{"formula": "orthorhombic Zn₂Be₃Si₅N₁₀", "sg": "Pna2₁, no. 33", "xc": "MPB, on r²SCAN with the gap of HSE06", "shortest anomalous-dispersion wavelength λ_min of a waveguide [nm]": 495}
{"formula": "rhombohedral Sn₃GeS₄", "sg": "R3, no. 146", "xc": "r²SCANh", "mean atomic volume [Å³/atom]": 26.7}
{"formula": "monoclinic InGa₃S₅", "sg": "P2₁, no. 4", "xc": "r²SCAN+rVV10", "formation energy [eV/atom]": -0.73}
{"formula": "monoclinic CrCoGa₂", "sg": "P2₁/c, no. 14", "xc": "r²SCAN", "density ρ [g/cm3]": 7.49, "E_hull (compound itself excluded from the hull) [meV per atom]": 89, "cohesive energy E_c [eV/atom]": 3.54, "density of states at the Fermi level [per eV per atom]": 0.51}
{"formula": "CaY6Bi2MgSe6", "sg": "Fm-3m", "case": "(100) surface", "xc": "r²SCAN+rVV10", "E_surf [J m⁻²]": 0.55}
{"formula": "orthorhombic cuprous sulfate (Cu₂SO₄)", "sg": "Fddd, no. 70", "case": "temperature: 300", "xc": "Boltzmann equation in the hybrid HSE06", "remark": "relaxed again to an a axis 10% longer than its try's", "average phonon linewidth-to-frequency ratio at 300 K from the Boltzmann transport equation with HSE06 [%]": 21.80}
{"formula": "tetragonal Sc₂Cd₂O", "sg": "P4/nmm, no. 129", "xc": "r²SCAN+rVV10", "highest Sc-45 NQR transition frequency [MHz]": 2.42}
{"formula": "BaLaAgO2", "sg": "Cmcm", "xc": "r²SCAN", "density ρ [g/cm3]": 5.39, "E_hull (compound itself excluded from the hull) [meV per atom]": 147, "cohesive energy E_c [eV/atom]": 5.25}
{"formula": "orthorhombic Fe₅Ni₃", "sg": "Cmmm, no. 65", "xc": "Meep, on r²SCAN", "WGP extinction ratio at 193 nm [dB]": 9.2, "wire-grid polarizer transmittance at 193 nm [%]": 22}
{"formula": "MgGeSe3", "sg": "C2/m", "xc": "r²SCAN", "mean atomic volume [Å³/atom]": 24.5}
{"formula": "K5Se3", "sg": "I4/m", "xc": "HSE", "calculated smallest direct band-gap energy E_g,dir [eV]": 1.69, "calculated SOC-corrected band gap [eV]": 1.54}
{"formula": "tetragonal Na₄CdTl₃ (101)", "sg": "P4̄m2, no. 115", "xc": "r²SCAN", "E_surf [J m⁻²]": 0.37}